CaPd4Zn8 [I4/mmm] by r2SCAN meta-GGA => shear modulus G 36.0 GPa, Young's modulus E 97.2 GPa, Poisson's ratio 0.35, theoretical density 7.99 g cm⁻³, inverse volume compressibility 109 GPa, universal anisotropic index 1.5
YRhPt [Imma] by r2SCAN meta-GGA => shear modulus G 71.3 GPa, Young's modulus E 188 GPa, Poisson's ratio 0.32, theoretical density 11.8 g cm⁻³, inverse volume compressibility 174 GPa, universal anisotropic index 0.30
Dy5Pd2In4 [Pbam, orthorhombic] by r2SCAN meta-GGA => shear modulus G 38.0 GPa, Young's modulus E 97.3 GPa, Poisson's ratio 0.28, theoretical density 9.31 g cm⁻³, inverse volume compressibility 73.6 GPa, universal anisotropic index 0.38
SrNiGa2 [Cmcm, orthorhombic] by r2SCAN meta-GGA => shear modulus G 34.9 GPa, Young's modulus E 88.4 GPa, Poisson's ratio 0.27, theoretical density 5.91 g cm⁻³, inverse volume compressibility 60.6 GPa, universal anisotropic index 0.63
Sr3Mg4Ge4 [Immm] by r2SCAN meta-GGA => shear modulus G 40.1 GPa, Young's modulus E 94.3 GPa, Poisson's ratio 0.18, theoretical density 4.05 g cm⁻³, inverse volume compressibility 48.2 GPa, universal anisotropic index 0.23
C26H32N4O8Zn [P-1, triclinic] by r2SCAN+rVV10 => shear modulus G 8.0 GPa, Young's modulus E 21.0 GPa, Poisson's ratio 0.31, theoretical density 1.61 g cm⁻³, inverse volume compressibility 15.8 GPa, universal anisotropic index 7.4
Rh3Pt4Zn2 [C2/m, monoclinic] by r2SCAN meta-GGA => shear modulus G 86.1 GPa, Young's modulus E 230 GPa, Poisson's ratio 0.33, theoretical density 15.7 g cm⁻³, inverse volume compressibility 230 GPa, universal anisotropic index 0.50
KNb2Cl11 [P-1, triclinic] by r2SCAN+rVV10 => shear modulus G 5.3 GPa, Young's modulus E 13.9 GPa, Poisson's ratio 0.32, theoretical density 2.76 g cm⁻³, inverse volume compressibility 12.9 GPa, universal anisotropic index 3.6